Pt₅GeP (P4/mmm, No. 123) was studied in r2SCAN meta-GGA, where its density equals 16.72 g/cm³, its energy above competing phases equals 104 meV/atom, its cohesive energy equals 5.40 eV/atom and its states at Fermi level equals 0.39 per eV per atom.
L10 titanium aluminide (spin polarization neglected) was studied in r2SCAN meta-GGA, where its density equals 3.87 g/cm³, its cohesive energy equals 4.58 eV/atom and its states at Fermi level equals 0.779 per eV per atom. Experimentally, TiAl (L1_0, P4/mmm) has a cohesive energy of 4.51 eV per atom. Experimentally, TiAl (γ, L1_0, P4/mmm) has a density of 3.837 g/cm³.
Ni₅AsSe₂ (I4/mmm, No. 139) was studied in r²SCAN+rVV10, where its density equals 7.59 g/cm³, its energy above competing phases equals 23 meV/atom, its cohesive energy equals 4.39 eV/atom and its states at Fermi level equals 0.71 per eV per atom.
PbLa3Te2 (Immm) was studied in r2SCAN meta-GGA, where its density equals 6.90 g/cm³, its energy above competing phases equals -10 meV/atom, its cohesive energy equals 4.76 eV/atom and its states at Fermi level equals 0.38 per eV per atom.
Within r²SCAN+rVV10, Ba₈Pt₅ (Amm2, No. 38) is found to have a density of 7.78 g/cm³, an energy above competing phases of 29 meV/atom, a cohesive energy of 4.42 eV/atom and a states at Fermi level of 0.43 per eV per atom.
Zr₂Zn₂Al (Fdd2, No. 43) was studied in r2SCAN meta-GGA, where its density equals 6.29 g/cm³, its energy above competing phases equals 50 meV/atom, its cohesive energy equals 3.98 eV/atom and its states at Fermi level equals 0.73 per eV per atom.
Within r²SCAN+rVV10, YInSe₃ (Pnma, No. 62) is found to have a density of 5.63 g/cm³, an energy above competing phases of 84 meV/atom and a cohesive energy of 4.37 eV/atom.
Within r2SCAN meta-GGA, chalcopyrite silver thiogallate is found to have a density of 4.66 g/cm³ and a cohesive energy of 3.54 eV/atom. As measured, it has a density of 4.72 g/cm³ (chalcopyrite, X-ray).
LaAgOTe (P4/nmm) was studied in r²SCAN+rVV10, where its density equals 7.38 g/cm³, its energy above competing phases equals -14 meV/atom and its cohesive energy equals 5.32 eV/atom.
BeGa₃₂Sn₈Sb₁₆Te₈ (P1, No. 1) (spin polarization neglected) was studied in r²SCAN+rVV10, where its density equals 5.51 g/cm³ and its cohesive energy equals 3.13 eV/atom.
Within r2SCAN meta-GGA, ScHf₃ (P6₃/mmc, No. 194) is found to have a density of 10.65 g/cm³, an energy above competing phases of 11 meV/atom, a cohesive energy of 5.77 eV/atom and a states at Fermi level of 0.62 per eV per atom.
Within r²SCAN+rVV10, Li₂Co₃NbO₈ (P4₃32, No. 212) is found to have a density of 5.16 g/cm³, an energy above competing phases of 46 meV/atom and a cohesive energy of 5.39 eV/atom.
Within r2SCAN meta-GGA, Sc3AlN (Pm-3m) is found to have a density of 3.42 g/cm³, an energy above competing phases of -81 meV/atom, a cohesive energy of 5.29 eV/atom and a states at Fermi level of 0.48 per eV per atom.
Within r2SCAN meta-GGA, ZnP2 (Imm2) is found to have a density of 3.73 g/cm³, an energy above competing phases of 114 meV/atom, a cohesive energy of 2.96 eV/atom and a states at Fermi level of 0.10 per eV per atom. When ZnP2 (phase not stated) is measured, the density is 3.51 g/cm³.
Within r2SCAN meta-GGA, ScPtSi₂ (Pnma, No. 62) is found to have a density of 7.25 g/cm³, an energy above competing phases of 52 meV/atom, a cohesive energy of 5.66 eV/atom and a states at Fermi level of 0.37 per eV per atom.
Mg₆NiO₈ (Cmmm, No. 65) was studied in r2SCAN meta-GGA, where its density equals 3.85 g/cm³, its energy above competing phases equals 78 meV/atom and its cohesive energy equals 5.04 eV/atom.